InGa₂Al₃N₆ (Cm, monoclinic), +1.5% strain applied along the [100] axis / PBEsol / hole mass (harmonic mean over directions) 0.556 m_e / energy relative to the unstrained cell 2.063 meV/atom / uniaxial stress, positive in tension 4.205 GPa